Computed values

crystal & case & theory & remark & log10 of the uptake rate on TiN(100) over that on SiO2 (150 °C) & log10 of the uptake rate on TiN(100) over that on SiO2 (250 °C) \\
\hline
TiN(100) (bare) versus OH-terminated a-SiO2 at 4.1 per nm² & initial uptake of HfCl4 after the inhibitor 3-hexyne (100 Pa; a layer with a one-molecule gap in each cell wherever it stays), precursor pressure at the surface 10 Pa & transition-state theory on r2SCAN+rVV10 (no better than guessing on published processes) & this method missed its lab check on sticking probabilities; first steps on ideal surfaces, not a film's selectivity; one patch of a glass that a learned potential made; the slab has a lower form; this approach missed its lab check on selectivity; uptake on TiN(100) may be too high & 0.0 & 0.0 \\